Relaxed structures from a DFT study of F on As's site in Al4Sb3As (P-43m)

They can include metastable forms and reference structures, such as a clean host or a free molecule. Learned potentials proposed many of the starting structures, and made any amorphous part.

A periodic cell (Al48As11FSb36, charge -1, atomic moments summing to 0.4 μB), relaxed in r2SCAN+rVV10 with forces of up to 0.13 eV/Å left:
96
Lattice="6.0351 12.0703 6.0351 6.0351 6.0351 -12.0703 -6.0351 12.0703 -6.0351" pbc="T T T"
Sb 3.017 24.12 -15.08
Sb 0.025 15.039 -15.029
Al 4.492 19.493 -13.606
Al 4.6 13.49 -13.5
Al 1.505 16.636 -13.518
Al 4.586 25.617 -13.512
F 5.643 7.324 -12.46
As 6.041 12.034 -12.059
As 0.004 18.084 -12.094
As 5.999 18.099 -12.097
Sb 2.985 21.091 -12.111
As 6.025 24.136 -12.07
Sb 2.883 9.17 -12.041
As -0.047 12.093 -12.047
Sb 3.043 15.064 -12.037
Al 4.554 22.674 -10.663
Al 4.617 10.568 -10.582
Al 1.45 13.505 -10.596
Al 7.485 13.494 -10.614
Al 4.609 16.641 -10.594
Al -1.431 16.657 -10.622
Al 1.434 19.529 -10.634
Al 7.459 19.546 -10.636
Al 7.487 25.577 -10.613
Sb 6.112 8.813 -9.262
Sb 0.004 9.055 -9.056
Sb -0.006 21.108 -9.054
Sb 6 21.121 -9.071
Sb 3.007 24.126 -9.067
Sb 3.034 12.047 -9.038
Sb 0 15.088 -9.031
Sb 6.083 15.091 -9.017
Sb 3.007 18.091 -9.047
Sb 9.07 18.144 -9.026
Sb 9.052 24.13 -9.05
Al 7.433 10.499 -7.612
Al 10.468 19.918 -7.629
Al 4.605 7.503 -7.519
Al 1.442 10.621 -7.461
Al -1.484 13.539 -7.464
Al 4.598 13.511 -7.479
Al 1.429 16.67 -7.452
Al 4.572 19.544 -7.48
Al 1.44 22.679 -7.487
Al 7.393 22.752 -7.504
Al 4.553 25.58 -7.473
Al 7.537 16.663 -7.431
As 0.019 6.056 -6.076
As 6.077 12.036 -6.088
Sb 3.009 3.019 -6.025
Sb -2.963 9.002 -6.006
Sb 3.035 9.05 -6.036
As -0.028 12.05 -6.026
Sb -3.225 14.851 -5.957
Sb 3.008 15.072 -6.035
Sb 9.189 15.194 -5.957
As -0.058 18.076 -5.981
As 6.026 18.096 -6.029
Sb 2.988 21.097 -6.022
Al -5.128 12.748 -5.15
Al 1.47 7.47 -4.581
Al 4.609 10.63 -4.602
Al 1.43 13.493 -4.593
Al 7.536 13.536 -4.637
Al -1.582 16.537 -4.628
Al 4.575 16.642 -4.587
Al 7.48 19.53 -4.577
Al 4.563 22.678 -4.58
Al -1.448 10.597 -4.526
Al 10.89 16.802 -4.514
Al 1.393 19.577 -4.521
Sb -3.162 12.077 -3.164
Sb 0.021 3.135 -3.144
Sb 3.028 6.014 -2.995
Sb 0.032 9.027 -2.984
Sb 3.018 12.054 -3.022
Sb -0.048 15.055 -3.043
Sb 6.042 15.06 -3.04
Sb 2.997 18.089 -3.02
Sb 9.07 18.085 -3.02
Sb 3.011 24.121 -2.995
Sb 0.074 21.236 -2.864
Al 4.582 13.508 -1.454
Al 1.398 16.638 -1.472
Al 7.486 16.641 -1.467
Al 4.593 19.543 -1.477
Al 1.483 4.534 -1.413
Al 4.585 7.477 -1.427
Al 1.469 10.608 -1.416
Al 1.52 22.851 -1.16
As 6.032 12.061 0
Sb 2.99 15.085 -0.027
Sb 3.047 9.058 0.056
Al 4.561 16.715 1.363
Al 4.632 10.628 1.514
Al 7.487 13.495 1.452

A periodic cell (Al24As5FSb18, charge +2), relaxed in r2SCAN+rVV10 with forces of up to 0.33 eV/Å left:
48
Lattice="-6.0351 -6.0351 6.0351 -6.0351 6.0351 6.0351 -6.0351 0 -12.0703" pbc="T T T"
Al -10.641 -1.398 -7.454
Al -7.443 1.446 -7.467
F -11.58 5.556 -6.462
Sb -8.959 -2.956 -6.127
Sb -9.014 3.029 -6.059
As -12.062 0.037 -6.032
As -6.005 0.032 -6.037
Al -13.488 -1.395 -4.601
Al -7.43 -1.41 -4.59
Al -10.559 1.444 -4.628
Al -4.573 1.476 -4.609
Al -10.198 -4.212 -4.241
Al -13.858 4.199 -4.237
Sb -3.035 -0.061 -3.078
Sb -12.093 -2.969 -2.996
Sb -15.064 0.012 -3.014
Sb -9.035 -0.001 -3.034
Sb -11.959 2.982 -2.987
Al -16.62 -1.444 -1.453
Al -13.448 1.401 -1.45
Al -7.488 1.48 -1.487
Al -10.592 -1.413 -1.429
Al -4.626 -1.406 -1.443
Al -10.608 4.623 -1.407
Sb -9.029 -3.011 -0.015
As -12.023 0.015 0.028
As -6.049 0.045 -0.033
Sb -9.037 3.027 -0.009
Al -13.454 -1.465 1.412
Al -7.474 -1.407 1.4
Al -4.618 1.448 1.419
Al -7.438 4.568 1.415
Al -10.581 1.469 1.461
Sb -5.944 -2.952 2.94
Sb -12.039 -3.007 3.013
Sb -15.004 -0.064 3.049
Sb -9.023 0.002 3.012
Sb -3.036 0.064 3.035
Sb -12.049 3.03 3.009
Sb -6 3.039 3.011
Al -7.833 -4.195 4.183
Al -7.434 1.445 4.543
Al -10.626 -1.408 4.574
Al -13.475 1.468 4.597
Sb -9.08 2.98 5.945
As -12.066 0.005 6.032
Sb -9.075 -2.961 6.085
Al -10.601 1.403 7.453

A periodic cell (Al24As5FSb18, charge +2), relaxed in r2SCAN+rVV10 with forces of up to 0.19 eV/Å left:
48
Lattice="-6.0351 -6.0351 6.0351 -6.0351 6.0351 6.0351 -6.0351 0 -12.0703" pbc="T T T"
Sb -9.1 0.048 -8.97
Al -10.665 -1.422 -7.398
Al -7.505 1.46 -7.391
Sb -8.985 -2.976 -6.062
As -12.084 0.016 -5.979
As -6.046 0.035 -5.978
Sb -9.1 3.067 -6.006
Al -13.505 -1.429 -4.559
Al -10.596 1.435 -4.571
Al -4.59 1.464 -4.551
Al -7.453 -1.424 -4.532
Al -13.909 4.165 -4.157
Al -10.206 -4.194 -4.138
Sb -6.039 -3.026 -2.972
Sb -3.05 -0.088 -3.036
Sb -15.071 -0.008 -2.983
Sb -9.065 -0.013 -2.985
Sb -6.034 3.007 -2.972
Sb -12.126 -2.973 -2.915
Sb -11.993 2.965 -2.918
Al -10.611 -1.422 -1.362
Al -4.645 -1.426 -1.401
Al -13.479 1.375 -1.387
Al -7.513 1.457 -1.434
Al -10.65 4.621 -1.348
Sb -9.042 -3.031 0.041
As -6.072 0.015 0.015
Sb -9.075 3.008 0.03
As -12.052 -0.004 0.092
Al -13.493 -1.479 1.472
Al -7.49 -1.436 1.463
Al -4.629 1.417 1.456
Al -10.605 1.451 1.516
Al -7.465 4.537 1.45
Sb -5.956 -2.986 2.996
Sb -6.025 3.001 3.033
Sb -15.029 -0.077 3.119
Sb -9.044 -0.02 3.062
Al -7.762 -4.317 4.281
Al -10.627 -1.452 4.62
Al -7.452 1.422 4.59
Al -13.482 1.44 4.662
Sb -9.094 2.968 5.986
Sb -9.063 -3.019 6.119
As -12.066 -0.03 6.085
Al -10.607 1.388 7.496
Al -10.661 -1.418 10.61
F -11.737 -0.369 11.448

A periodic cell (Al24As5FSb18, charge +2), relaxed in r2SCAN+rVV10 with forces of up to 0.15 eV/Å left:
48
Lattice="-6.0351 -6.0351 6.0351 -6.0351 6.0351 6.0351 -6.0351 0 -12.0703" pbc="T T T"
Al -7.918 -1.879 -10.182
Sb -9.118 0.065 -8.982
Al -7.537 1.501 -7.406
Sb -8.988 -2.977 -6.095
Sb -9.173 3.148 -6.064
As -12.088 0.02 -6.009
As -6.059 0.066 -6.004
Al -7.455 -1.417 -4.571
Al -10.606 1.459 -4.615
Al -4.578 1.483 -4.581
Al -10.189 -4.163 -4.138
Sb -3.033 -0.074 -3.077
Sb -15.053 0.01 -3.05
Sb -6.036 -3.015 -3.005
Sb -9.07 0.002 -3.034
Sb -6.039 3.013 -3.011
Sb -12.133 -2.96 -2.939
Sb -12.005 2.973 -2.942
Al -7.513 1.457 -1.472
Al -10.607 -1.41 -1.4
Al -4.64 -1.404 -1.446
Al -13.475 1.368 -1.412
Al -10.669 4.645 -1.381
Sb -9.032 -3.023 -0.003
As -6.071 0.023 -0.013
Sb -9.087 3.013 -0.024
As -12.047 -0.004 0.069
Al -13.51 -1.471 1.437
Al -7.489 -1.436 1.434
Al -4.605 1.434 1.405
Al -7.48 4.537 1.395
Al -10.601 1.461 1.484
Sb -5.956 -2.996 2.961
Sb -9.036 -0.01 3.028
Sb -6.035 3.005 2.973
Sb -15.024 -0.065 3.1
Al -7.561 -4.507 4.333
Al -10.588 -1.482 4.577
Al -4.641 -1.423 4.642
Al -13.458 1.436 4.637
Al -7.442 1.43 4.556
Sb -9.082 2.995 5.939
Sb -8.989 -3.085 6.033
As -12.037 -0.051 6.042
Al -10.598 1.407 7.436
Al -7.475 -1.449 7.457
Al -10.737 -1.32 10.498
F -11.87 -0.156 11.175

A periodic cell (Al24As5FSb18), relaxed in r2SCAN+rVV10 with forces of up to 0.20 eV/Å left:
48
Lattice="-6.0351 -6.0351 6.0351 -6.0351 6.0351 6.0351 -6.0351 0 -12.0703" pbc="T T T"
Sb -9.066 0.105 -9.006
Al -10.618 -1.426 -7.484
Al -7.449 1.515 -7.402
Sb -9.09 -2.979 -5.991
Sb -9.155 3.062 -6.044
As -6.009 0.048 -5.95
Al -11.017 -4.478 -4.845
Al -7.492 -1.427 -4.559
Al -10.656 1.421 -4.599
Al -4.505 1.45 -4.451
Sb -6.045 -3.008 -3.007
Sb -12.098 -2.941 -2.967
Sb -9.072 0.02 -2.99
Sb -6.08 3.032 -2.999
Sb -12.043 2.953 -2.917
Sb -2.813 0.111 -2.806
Al -4.571 -1.394 -1.504
Al -10.631 -1.424 -1.4
Al -13.583 1.421 -1.364
Al -7.497 1.458 -1.406
Al -10.64 4.684 -1.448
Sb -9.063 -3.03 0.022
As -6.06 -0.066 -0.001
Sb -9.104 3.059 -0.008
As -12.119 -0.022 0.053
Al -4.558 1.42 1.314
Al -10.66 1.465 1.442
Al -7.492 -1.507 1.512
Al -13.621 -1.424 1.494
Al -7.559 4.614 1.481
Al -1.896 -1.883 1.882
Sb -15.302 0.129 2.859
Sb -6.08 2.89 2.866
Sb -9.092 -0.009 3.01
Sb -6.036 -3.079 3.114
Al -4.604 4.471 4.309
Al -13.606 1.435 4.52
Al -10.61 -1.49 4.611
Al -7.463 1.393 4.563
F -5.936 5.535 4.916
Al -6.853 -4.806 5.084
Sb -8.937 -3.1 5.954
As -12.149 -0.032 5.999
As -6.062 -0.029 6.048
Sb -9.117 2.952 5.956
Al -10.728 1.434 7.447
Al -7.544 -1.458 7.489
Sb -9.076 0.048 9.002

A periodic cell (Al24As5FSb18, charge -2), relaxed in r2SCAN+rVV10 with forces of up to 0.24 eV/Å left:
48
Lattice="-6.0351 -6.0351 6.0351 -6.0351 6.0351 6.0351 -6.0351 0 -12.0703" pbc="T T T"
Al -7.119 -0.866 -10.77
Al -7.46 1.434 -7.567
Al -10.572 -1.517 -7.446
As -6.088 -0.095 -6.116
As -12.008 -0.004 -6.051
Sb -8.953 2.98 -6.05
Sb -9.174 -3.25 -5.975
Al -10.851 -5.434 -4.96
Al -4.692 1.409 -4.699
Al -7.555 -1.558 -4.645
Al -13.376 -1.504 -4.579
Al -10.593 1.478 -4.577
Sb -11.916 -3.246 -3.195
Sb -3.17 -0.055 -3.164
Sb -14.957 -0.038 -3.077
Sb -12.094 3.09 -3.09
Sb -9.035 -0.034 -3.029
Sb -5.984 2.985 -2.985
Al -10.671 -1.522 -1.545
Al -13.473 1.492 -1.492
Al -10.57 4.5 -1.464
Al -4.556 -1.489 -1.392
Al -7.454 1.387 -1.43
Al -16.441 -1.094 -1.127
F -1.401 0.204 -0.411
Sb -9.081 -3.014 -0.011
As -12.049 -0.028 -0.031
Sb -8.979 2.982 0.04
As -6.014 -0.009 0.077
Al -10.6 1.406 1.448
Al -13.459 -1.494 1.469
Al -7.472 -1.502 1.508
Al -7.404 4.589 1.499
Al -4.63 1.514 1.603
Sb -15.082 -0.063 2.983
Sb -3.026 -0.053 3.008
Sb -12.061 3.002 3.024
Sb -6.054 -3.128 3.108
Sb -8.998 0.035 3.07
Sb -5.918 3.234 3.248
Al -7.881 -4.535 4.481
Al -10.636 -1.388 4.614
Al -13.561 1.448 4.553
Al -7.438 1.542 4.659
Sb -9.143 -2.934 6.121
As -12.065 0.074 6.05
Sb -8.882 3.194 6.173
Al -10.509 1.491 7.498

A periodic cell (Al24As5FSb18, charge -2), relaxed in r2SCAN+rVV10 with forces of up to 0.42 eV/Å left:
48
Lattice="-6.0351 -6.0351 6.0351 -6.0351 6.0351 6.0351 -6.0351 0 -12.0703" pbc="T T T"
Al -7.164 -1.075 -10.453
Sb -9.128 -0.035 -8.952
Al -7.517 1.468 -7.499
Al -10.63 -1.496 -7.364
As -6.138 -0.074 -6.069
As -12.086 0.006 -5.984
Sb -9.03 3.025 -6.018
Sb -9.241 -3.25 -5.904
Al -10.984 -5.464 -4.889
Al -4.727 1.428 -4.67
Al -7.594 -1.558 -4.608
Al -10.62 1.472 -4.556
Al -13.467 -1.499 -4.528
Sb -11.989 -3.248 -3.166
Sb -3.177 -0.019 -3.152
Sb -6.044 -3.016 -2.972
Sb -15.058 -0.024 -3.014
Sb -9.073 -0.03 -2.999
Sb -6.02 3.017 -2.978
Sb -12.075 2.999 -2.935
Al -10.698 -1.537 -1.52
Al -4.555 -1.441 -1.375
Al -7.492 1.433 -1.439
Al -13.556 1.458 -1.403
Al -10.588 4.527 -1.377
Al -16.599 -1.019 -1.039
Sb -9.097 -3.005 0.016
As -12.092 -0.048 0.011
As -6.025 0.066 0.042
Sb -9.002 2.981 0.089
Al -7.507 -1.383 1.443
Al -13.528 -1.474 1.512
Al -10.643 1.408 1.482
Al -7.423 4.593 1.526
Al -4.613 1.519 1.599
Sb -6.019 -2.938 2.96
Sb -15.145 -0.037 3.035
Sb -9.032 0.048 3.1
Sb -5.918 3.231 3.247
Al -7.696 -4.461 4.281
Al -13.571 1.44 4.59
Al -10.61 -1.44 4.651
Al -7.443 1.557 4.658
F -6.656 -5.677 4.943
Sb -9.05 -3.041 6.078
As -12.055 0.054 6.068
Sb -8.865 3.231 6.176
Al -10.513 1.528 7.481

A periodic cell (Al24As5FSb18, charge -2), relaxed in r2SCAN+rVV10 with forces of up to 0.21 eV/Å left:
48
Lattice="-6.0351 -6.0351 6.0351 -6.0351 6.0351 6.0351 -6.0351 0 -12.0703" pbc="T T T"
Al -7.411 1.377 -7.551
Al -10.555 4.245 -7.512
F -11.737 4.643 -6.239
Sb -9.011 -2.857 -6.002
As -12.115 0.03 -5.98
As -5.933 0.02 -6.034
Sb -8.919 2.884 -6.01
Al -10.908 -4.421 -4.955
Al -7.441 -1.335 -4.581
Al -13.599 -1.352 -4.462
Al -4.502 1.446 -4.506
Al -10.669 1.505 -4.543
Sb -12.199 3.212 -3.2
Sb -6.064 -2.982 -3.02
Sb -12.055 -2.942 -2.998
Sb -9.065 0.056 -2.974
Sb -15.218 0.049 -2.862
Sb -2.894 0.143 -2.807
Al -10.632 4.607 -1.559
Al -4.558 -1.449 -1.474
Al -13.545 1.612 -1.484
Al -10.631 -1.403 -1.401
Al -7.465 1.47 -1.394
Sb -9.041 -2.99 0.026
As -6.023 -0.042 0.022
As -12.098 0.095 -0.026
Sb -9.062 3.093 -0.02
Al -1.376 -1.073 0.91
Al -13.553 -1.375 1.439
Al -10.637 1.51 1.432
Al -7.443 -1.505 1.548
Al -4.58 1.432 1.455
Al -7.559 4.696 1.498
Sb -15.265 0.135 2.822
Sb -6.131 2.952 2.943
Sb -12.08 -2.974 3.026
Sb -2.994 -0.051 2.953
Sb -9.087 0.009 3.001
Sb -6.142 -3.117 3.277
Al -13.607 1.444 4.513
Al -10.617 -1.435 4.627
Al -4.599 -1.383 4.585
Al -7.549 1.448 4.627
Al -7.165 -4.827 5.447
As -12.11 0.05 6.036
Sb -9.038 -2.975 6.115
Sb -9.092 3.024 6.087
Al -10.713 1.522 7.579

A periodic cell (Al24As5FSb18, charge -1, atomic moments summing to 0.3 μB), relaxed in r2SCAN+rVV10 with forces of up to 0.14 eV/Å left:
48
Lattice="-6.0351 -6.0351 6.0351 -6.0351 6.0351 6.0351 -6.0351 0 -12.0703" pbc="T T T"
Al -7.261 -1.273 -10.533
Sb -9.061 -0.021 -8.979
Al -7.55 1.537 -7.475
Al -10.61 -1.463 -7.377
As -12.078 0.013 -5.965
As -6.116 0.008 -6.044
Sb -9.13 3.154 -6.039
Sb -9.11 -3.137 -5.942
Al -10.688 -5.107 -4.787
Al -7.513 -1.492 -4.566
Al -10.59 1.492 -4.57
Al -4.661 1.457 -4.638
Al -13.491 -1.489 -4.512
Sb -11.985 -3.208 -3.136
Sb -3.121 -0.028 -3.129
Sb -6.006 -3.011 -2.969
Sb -9.049 0.001 -3.004
Sb -15.103 -0.04 -2.921
Sb -12.031 3.015 -2.937
Al -10.628 -1.528 -1.507
Al -4.552 -1.424 -1.377
Al -13.512 1.445 -1.414
Al -7.476 1.459 -1.435
Al -10.594 4.593 -1.372
Al -16.873 -0.875 -0.981
Sb -9.038 -3.008 0.021
As -12.052 -0.052 0.008
As -6.006 0.08 0.044
Sb -9.017 3.003 0.067
Al -7.479 -1.373 1.441
Al -13.507 -1.471 1.498
Al -10.612 1.413 1.478
Al -7.413 4.56 1.514
Al -4.571 1.523 1.581
Sb -5.966 -2.922 2.946
Sb -12.035 -3.01 3.053
Sb -15.044 -0.019 3.094
Sb -9.011 0.035 3.087
Sb -5.904 3.211 3.234
Al -7.557 -4.521 4.265
Al -10.556 -1.469 4.645
Al -13.477 1.445 4.638
Al -7.418 1.526 4.627
F -6.376 -5.804 4.705
Sb -8.967 -3.093 6.053
As -12.003 0.007 6.093
Sb -8.916 3.141 6.121
Al -10.498 1.482 7.505

A periodic cell (Al24As5FSb18, charge -1, atomic moments summing to 0.3 μB), relaxed in r2SCAN+rVV10 with forces of up to 0.13 eV/Å left:
48
Lattice="-6.0351 -6.0351 6.0351 -6.0351 6.0351 6.0351 -6.0351 0 -12.0703" pbc="T T T"
Al -7.496 1.374 -7.539
Sb -8.974 -2.885 -6.122
Sb -9.087 2.938 -6.111
F -11.966 -4.587 -5.976
As -5.97 0.011 -6.038
Al -10.676 -4.255 -4.683
Al -7.436 -1.397 -4.589
Al -10.63 1.419 -4.594
Al -4.517 1.43 -4.52
Sb -12.146 3.039 -3.151
Sb -6.074 3.022 -3.052
Sb -6.036 -3.014 -3.029
Sb -12.142 -2.93 -2.968
Sb -9.054 -0.01 -3.002
Sb -2.891 0.018 -2.869
Al -13.583 1.452 -1.544
Al -10.67 4.567 -1.542
Al -4.554 -1.496 -1.421
Al -10.631 -1.43 -1.414
Al -7.48 1.442 -1.44
Sb -9.053 -3.044 -0.016
As -12.119 0.033 -0.035
As -6.015 -0.013 -0.008
Sb -9.076 3.046 -0.037
Al -13.583 -1.475 1.36
Al -7.476 -1.473 1.425
Al -10.649 1.459 1.407
Al -4.548 1.415 1.472
Al -7.488 4.563 1.474
Sb -2.849 -0.116 2.807
Sb -15.234 0.037 2.835
Sb -6.028 -3.012 3.034
Sb -9.092 -0.031 2.955
Sb -6.036 2.959 3.021
Al -4.534 -1.342 4.483
Al -13.592 1.415 4.493
Al -10.661 -1.448 4.558
Al -7.525 1.396 4.551
Al -7.341 -4.491 4.827
Al -4.949 4.554 4.912
As -12.134 -0.012 6.002
As -6.057 -0.02 6.021
Sb -9.093 -2.956 6.076
Sb -9.055 2.935 6.06
Al -7.189 4.659 6.965
Al -10.656 1.399 7.51
Al -7.583 -1.34 7.556
Sb -9.272 -0.093 9.222

A periodic cell (Al24As5FSb18, charge -1, atomic moments summing to 0.4 μB), relaxed in r2SCAN+rVV10 with forces of up to 0.46 eV/Å left:
48
Lattice="-6.0351 -6.0351 6.0351 -6.0351 6.0351 6.0351 -6.0351 0 -12.0703" pbc="T T T"
Al -7.189 -1.196 -10.536
Sb -9.075 -0.039 -9.005
Al -7.523 1.479 -7.513
Al -10.616 -1.503 -7.406
As -6.12 -0.052 -6.082
As -12.073 -0.005 -6.004
Sb -9.053 3.06 -6.028
Sb -9.178 -3.219 -5.949
Al -10.829 -5.263 -4.832
Al -4.69 1.429 -4.677
Al -13.485 -1.505 -4.554
Al -7.545 -1.546 -4.606
Al -10.601 1.456 -4.581
Sb -11.994 -3.239 -3.179
Sb -3.147 -0.027 -3.159
Sb -15.074 -0.034 -2.981
Sb -9.047 -0.028 -3.027
Sb -12.032 3.003 -2.963
Al -10.644 -1.547 -1.544
Al -7.474 1.436 -1.456
Al -4.549 -1.438 -1.397
Al -13.522 1.445 -1.431
Al -10.571 4.553 -1.396
Al -16.691 -1.049 -1.049
Sb -9.066 -3.02 -0.002
As -12.054 -0.059 -0.025
As -6.015 0.058 0.031
Sb -8.995 2.988 0.058
Al -7.49 -1.4 1.428
Al -13.495 -1.473 1.484
Al -10.614 1.404 1.452
Al -7.416 4.586 1.499
Al -4.595 1.516 1.571
Sb -12.038 -3.025 3.032
Sb -6.01 -2.964 2.954
Sb -15.075 -0.033 3.044
Sb -12.047 3.011 3.04
Sb -9.02 0.03 3.068
Sb -5.931 3.209 3.225
Al -7.662 -4.496 4.297
Al -10.6 -1.443 4.622
Al -13.514 1.446 4.595
Al -7.44 1.522 4.628
F -6.651 -5.722 5.028
Sb -9.046 -3.046 6.048
As -12.027 0.037 6.063
Sb -8.882 3.179 6.131
Al -10.511 1.501 7.485

A periodic cell (Al24As5FSb18, charge +2), relaxed in HSE06:
48
Lattice="-6.0351 -6.0351 6.0351 -6.0351 6.0351 6.0351 -6.0351 0 -12.0703" pbc="T T T"
Al -7.427 1.363 -7.489
Sb -8.944 -2.943 -6.148
As -5.965 -0.007 -6.044
Sb -8.942 2.953 -6.003
Al -7.441 -1.404 -4.605
Al -10.635 1.457 -4.605
Al -4.571 1.476 -4.582
Al -10.082 -4.108 -4.144
Sb -12.097 3.182 -3.218
Sb -9.054 0.009 -3.051
Sb -14.982 0.057 -3.102
Sb -12.098 -2.981 -2.984
Sb -3.091 -0.066 -3.021
Sb -6.046 3.006 -3.022
Al -4.677 -1.493 -1.465
Al -13.408 1.51 -1.541
Al -10.634 4.56 -1.482
Al -10.574 -1.428 -1.438
Al -7.491 1.421 -1.443
Sb -9.036 -3.029 0
As -6.079 -0.062 0.032
F -1.115 -0.021 -0.001
As -12.012 0.06 -0.049
Sb -9.055 3.014 -0.031
Al -1.667 -1.316 1.29
Al -13.423 -1.411 1.39
Al -7.526 4.621 1.404
Al -7.488 -1.543 1.535
Al -4.685 1.435 1.455
Al -10.591 1.47 1.456
Sb -9.059 -0.023 3.021
Sb -3.085 0.032 3.026
Sb -12.114 2.99 2.988
Sb -6.171 2.995 2.999
Sb -14.991 -0.077 3.056
Sb -6.124 -3.202 3.194
Al -10.63 -1.466 4.572
Al -4.636 -1.49 4.552
Al -13.48 1.44 4.622
Al -7.536 1.409 4.628
Al -7.705 -4.771 4.757
As -12.051 -0.016 6.047
As -6.006 0.002 6
Sb -9.147 2.985 6.013
Sb -9.118 -3.021 6.099
Al -7.432 -1.454 7.407
Al -10.685 1.441 7.525
Al -10.125 -1.942 10.112

A periodic cell (Al24As5FSb18, charge +1, net moment 1 μB), relaxed in HSE06:
48
Lattice="-6.0351 -6.0351 6.0351 -6.0351 6.0351 6.0351 -6.0351 0 -12.0703" pbc="T T T"
Al -7.435 1.386 -7.51
Sb -8.948 -2.964 -6.138
As -5.976 -0.011 -6.056
Sb -8.95 2.972 -6.042
Al -7.449 -1.418 -4.606
Al -10.605 1.47 -4.622
Al -4.571 1.461 -4.593
Al -10.265 -4.382 -4.41
Sb -12.078 3.173 -3.212
Sb -14.989 0.017 -3.075
Sb -12.057 -3.043 -3.049
Sb -3.074 -0.058 -3.029
Sb -9.051 0.008 -3.048
Sb -6.024 3.005 -3.02
Al -16.42 -1.566 -1.577
Al -13.426 1.512 -1.564
Al -10.581 -1.46 -1.472
Al -4.653 -1.488 -1.466
Al -10.612 4.569 -1.49
Al -7.479 1.419 -1.445
As -12.023 0.035 -0.067
Sb -9.032 -3.032 -0.005
As -6.058 -0.051 0.038
F -1.181 -0.018 0.011
Sb -9.046 3.011 -0.027
Al -1.645 -1.327 1.297
Al -13.437 -1.441 1.394
Al -10.592 1.447 1.435
Al -7.499 4.59 1.435
Al -7.479 -1.538 1.528
Al -4.663 1.459 1.484
Sb -14.984 -0.066 3.041
Sb -9.045 -0.015 3.021
Sb -3.08 0.017 3.027
Sb -12.093 2.991 2.982
Sb -6.08 3.053 3.059
Sb -6.101 -3.193 3.177
Al -10.619 -1.458 4.58
Al -4.622 -1.489 4.565
Al -13.478 1.442 4.607
Al -7.504 1.439 4.604
Al -7.68 -4.755 4.744
As -6.006 0.006 6.004
Sb -9.134 2.979 6.017
Sb -9.106 -3.016 6.095
As -12.055 -0.019 6.055
Al -7.431 -1.46 7.43
Al -10.651 1.419 7.535

A periodic cell (Al24As5FSb18), relaxed in HSE06:
48
Lattice="-6.0351 -6.0351 6.0351 -6.0351 6.0351 6.0351 -6.0351 0 -12.0703" pbc="T T T"
Al -7.393 1.454 -7.606
Al -10.65 -1.525 -7.443
Sb -8.949 -3.047 -6.104
As -6.005 -0.008 -6.103
Sb -8.921 3.02 -6.108
As -12.056 -0.001 -6.035
Al -10.411 -5.001 -5.026
Al -10.553 1.496 -4.674
Al -13.423 -1.521 -4.571
Al -7.453 -1.448 -4.631
Al -4.594 1.444 -4.629
Sb -11.877 -3.277 -3.305
Sb -12.025 3.217 -3.262
Sb -9.034 0.008 -3.068
Sb -3.114 -0.065 -3.041
Sb -14.969 -0.025 -3.016
Al -10.592 -1.564 -1.604
Al -13.39 1.561 -1.622
Al -10.556 4.614 -1.529
Al -4.671 -1.471 -1.422
Al -7.475 1.422 -1.431
Al -16.464 -1.05 -1.052
As -12.004 -0.017 -0.142
Sb -9.037 -3.029 -0.02
F -1.355 -0.012 0.014
Sb -9.033 3.03 -0.015
As -6.053 0.006 0.113
Al -1.713 -1.325 1.324
Al -13.403 -1.477 1.405
Al -10.588 1.412 1.39
Al -7.488 -1.537 1.544
Al -7.465 4.554 1.516
Al -4.697 1.574 1.626
Sb -12.021 -3.041 3.032
Sb -14.971 -0.021 2.959
Sb -9.026 0.019 3.043
Sb -12.069 2.989 2.975
Sb -3.12 0.022 3.076
Sb -6.118 -3.206 3.206
Sb -5.961 3.275 3.305
Al -10.624 -1.426 4.604
Al -13.492 1.445 4.578
Al -7.459 1.502 4.615
Al -7.782 -4.721 4.744
Sb -9.171 2.953 6.048
Sb -9.142 -2.977 6.144
As -12.09 -0.015 6.075
Al -10.646 1.37 7.587

A periodic cell (Al24As5FSb18, charge -1, net moment 1 μB), relaxed in HSE06 with forces of up to 0.24 eV/Å left:
48
Lattice="-6.0351 -6.0351 6.0351 -6.0351 6.0351 6.0351 -6.0351 0 -12.0703" pbc="T T T"
Sb -9.005 -0.036 -9.014
Al -7.407 1.438 -7.506
Al -10.556 -1.496 -7.43
As -6.034 -0.082 -6.018
As -12.047 -0.03 -6.018
Sb -8.952 2.943 -5.987
Sb -9.214 -3.241 -5.931
Al -11.113 -5.353 -5.125
Al -7.551 -1.574 -4.607
Al -10.583 1.41 -4.565
Al -4.584 1.397 -4.571
Al -13.457 -1.495 -4.524
Al -13.234 4.709 -4.475
Sb -11.958 -3.26 -3.213
Sb -9.03 -0.058 -2.998
Sb -15.045 -0.024 -2.99
Sb -2.964 0.013 -2.966
Sb -11.993 2.958 -2.932
Al -10.666 -1.572 -1.545
Al -4.525 -1.464 -1.389
Al -7.465 1.449 -1.444
Al -13.536 1.456 -1.403
Al -10.522 4.576 -1.429
Al -16.515 -1.296 -1.138
Sb -9.079 -3.038 -0.011
As -12.056 -0.061 -0.022
As -5.992 0.047 0.016
Sb -8.985 3.018 0.067
Al -7.503 -1.397 1.385
Al -10.607 1.415 1.44
Al -13.506 -1.458 1.502
Al -7.394 4.589 1.526
Al -4.563 1.482 1.557
Sb -5.984 -2.899 2.911
Sb -15.189 0.029 2.899
Sb -12.035 -3.025 3.033
Sb -9.017 0.027 3.049
Sb -12.038 3.006 3.035
Sb -5.914 3.138 3.2
Al -7.62 -4.221 4.459
Al -13.587 1.434 4.52
Al -10.665 -1.378 4.598
Al -7.433 1.492 4.631
F -6.396 -4.75 5.664
As -12.091 0.065 6.047
Sb -9.155 -2.894 6.101
Sb -8.897 3.115 6.142
Al -10.545 1.471 7.49
